Simulation summary

rev-vdW-DF2 gives the band of the Ge-H stretch of GeH2 bonded to Ge (one mode per cell) at the reacting site after the step Ge2H6(g) → Ge2H5* + H* (at the two atoms of one dimer (bare Ge and bare Ge)) on clean Si(001)-2×1 (2.4 nm² cell) (remark: not checked against measurements; the product may have lower forms) an infrared intensity (per cell, field normal to the surface) of 8.3 km/mol.
LAK ΔSCF on r2SCAN geometries gives an O atom (neighbours Ga at 1.84 Å (which has 4 O), In at 2.01 Å (4 O), In at 2.31 Å (6 O)) in amorphous In-Ga-Zn oxide (In:Ga:Zn = 2:1:3) (defect-free, quenched sample 6) (remark: not checked against measurements; a learned potential made the glass) a core-level O 1s binding-energy shift (relative to its element's mean in the defect-free film) of 0.15 eV.
LC-ωPBE-D3(BJ)/SMD//B3LYP-D4 predicts that Ti–O bond cleavage in Ti(OH)3-OTi(OH)3 (a cluster model of TiO2) by H3PO4 in aqueous solution (2 added explicit waters, c(etchant) = 1 mol/L, via initial addition of the new group to the metal) (remark: this method missed its lab check; the change with temperature is unreliable; B3LYP-D4 and ωB97M-V disagree, so the saddle may be misplaced; the metal has fewer neighbors than in many solids, so may react far more easily than its film; the metal may hold too few waters; ωB97M-V's barriers on metals are below measured ones; forms with a further bridge, which can be much lower, were left out) has a log10 of the Eyring rate per bond in s⁻¹ (80 °C, 1 mol/L of etchant) of 5.5 and a log10 of the Eyring rate per bond in s⁻¹ (160 °C, 1 mol/L of etchant) of 7.0.
ωB97M-V with measured sublimation enthalpies predicts that W(C6H6)2(g) + 6 H2O2(g) → W(s) + C6H6(g) + 6 CO2(g) + 9 H2(g) (remark: this method missed its lab check) has a reaction enthalpy at 298 K of -19.25 eV.